Calculated properties

## w-Ga$_{0.75}$Sc$_{0.25}$N:La with La at 4.17% of cation sites, zero stress, one Ga$_{34}$Sc$_{12}$La$_{2}$N$_{48}$ special quasirandom structure (SQS)
r2SCAN+rVV10 results
mean Bader charge of Ga: 1.64 e
mean Bader charge of Sc: 1.89 e
mean Bader charge of La: 1.84 e
mean Bader charge of N: -1.71 e

## GaN (wurtzite), Ca content 8.33% and Zr content 8.33% of cation sites, (0001) thin film under +2% biaxial strain, one quasirandom Ga$_{40}$Ca$_{4}$Zr$_{4}$N$_{48}$ supercell
r2SCAN+rVV10 results
mean Bader charge of Ga: 1.64 e
mean Bader charge of Ca: 1.47 e
mean Bader charge of Zr: 2.32 e
mean Bader charge of N: -1.68 e